{"formula": "BiCdSe2Br", "sg": "C2/m, monoclinic", "xc": "HSE06 hybrid DFT", "calculated E_g^dir [eV]": 2.02}
{"formula": "CaY2S4", "sg": "Imma, orthorhombic", "xc": "r2SCAN meta-GGA", "calculated E_g^dir [eV]": 1.77}